First-principles data

Calculations on Be2SiGePSbAs2 (P1) with GGA-PBEsol yield an energy of mixing from Be2Ge2PSbAs2 and Be2Si2PSbAs2 in the P1 structure of -1.534 meV/atom.